First-principles data

crystal; symmetry; functional; result
Au1 N1 V3; No. 221; PBEsol; "density 10.02 g/cm3; DOS at the Fermi level 1.12 per eV per atom"
ThMnCoAs2; I4/mmm; r2SCAN; "density 9.25 g/cm3; energy above the convex hull of competing phases 140 meV per atom; cohesion energy 4.66 eV per atom; DOS at the Fermi level 0.32 per eV per atom"